{"formula": "LaBi₃Ti₃O₁₂", "sg": "Pc", "xc": "r2SCAN meta-GGA", "ΔEf [eV per atom]": -2.6}
{"formula": "CuNi₅Se₈", "sg": "F-43m", "xc": "r2SCAN meta-GGA", "ΔEf [eV per atom]": -0.3}
{"formula": "Ba₁₀MgMn₆O₂₄F₂", "sg": "P1", "xc": "r2SCAN+U", "ΔEf [eV per atom]": -2.6}
{"formula": "Tl2PaI2Br4", "sg": "C2/m", "xc": "r2SCAN+rVV10", "ΔEf [eV per atom]": -1.2}